In(SeO4)(OH) (space group P212121) | HSE06+D3 | theoretical bandgap energy: 4.65 eV
BaGe(BO3)2 (space group No. 167) | HSE06 | theoretical bandgap energy: 6.18 eV
Sc2Si3 (space group Cmcm) | r2SCAN | theoretical bandgap energy: 0.00 eV
LiHg32Be6MoSe40 (space group No. 81) | HSE06 | theoretical bandgap energy: 0.00 eV
ordered Ga0.25Al0.75GeAsO6 (space group No. 147) | DD-r²SCANH with spin-orbit coupling | theoretical bandgap energy: 5.95 eV
Ta2SbO6F3 (space group P-3c1) | HSE06 | theoretical bandgap energy: 5.61 eV
ZnZrF6 (zinc hexafluorozirconate) (space group No. 148) | HSE06 | theoretical bandgap energy: 8.50 eV
Mn5Fe5Si6 (space group No. 38) | r2SCAN | theoretical bandgap energy: 0.00 eV
Bi2Ge3Se6 (space group No. 160) | HSE06 with spin-orbit coupling | theoretical bandgap energy: 0.00 eV
Co2F5 (space group No. 15) | r²SCAN+U | theoretical bandgap energy: 1.47 eV
Rb3BiS3 (space group P213) | r2SCAN | theoretical bandgap energy: 2.89 eV
Er3Ru2Ge3 (space group No. 63) | r2SCAN (remark: 4f levels left out) | theoretical bandgap energy: 0.00 eV
Zr3GeO7 (space group C2/c), start: r²SCAN | GW (G0W0@r²SCAN) | theoretical bandgap energy: 4.17 eV
ordered AlSb0.5As0.5 (space group No. 122), start: r²SCAN | GW (G0W0@r²SCAN) | theoretical bandgap energy: 2.10 eV
NaTaSeS (space group No. 186) | HSE06 | theoretical bandgap energy: 0.98 eV
Pb2YSbO6 (space group P21/c) | G0W0 with spin-orbit coupling | theoretical bandgap energy: 3.95 eV